PBE0-D3(BJ)//ωB97X-D3(BJ) gives the AlH + H⁻ channel of DEA to gaseous AlH$_{2}$ (remark: not checked against measurements) a thermochemical threshold at 0 K of 1.52 eV.
r2SCAN predicts that an In atom (bonded to 6 O; 3.35 Å from the defect) at interstitial H (charge +1; as a hydroxyl; nearest metals Zn at 2.4 Å, In at 2.6 Å, Ga at 2.7 Å, In at 3.1 Å and In at 3.1 Å) in amorphous InGaZnO_x (In/Ga/Zn molar ratio 3/1/1) (remark: not checked against measurements; a learned potential made the glass; without the cell's charged background, about 0.2 eV higher per unit of positive charge; with the core hole its sign may differ) has an initial-state chemical shift of the In 1s binding energy from its mean in the defect-free film of -0.34 eV and an initial-state indium 1s core-electron binding energy minus that of the same atom without the defect of 0.18 eV.
r2SCAN gives polar orthorhombic (Pca2_1) HfO$_{2}$, Gd on 12.5% of cation sites, Ce on 6.25% of cation sites, compensating O vacancies on 3.12% of O sites (unstressed, disorder represented by a single Hf$_{26}$Gd$_{4}$Ce$_{2}$O$_{62}$ quasirandom cell) (remark: not checked against measurements; the polar phase is strongly distorted; 4f levels left out) a theoretical band gap (counting any defect levels) of 2.05 eV.
transition-state theory on RPBE with PBEsol's prefactor gives a single Co adatom on one layer of pseudomorphic Ni on Cu(100) (remark: not checked against measurements; the added element's arrangement is assumed) a jump rate per path along the easiest diffusion direction at 25 °C of 0.00043 s⁻¹, a jump rate per path along the easiest diffusion direction at 100 °C of 0.71 s⁻¹, a jump rate per path along the easiest diffusion direction at 250 °C of 3300 s⁻¹ and a jump rate per path along the easiest diffusion direction at 400 °C of 350000 s⁻¹.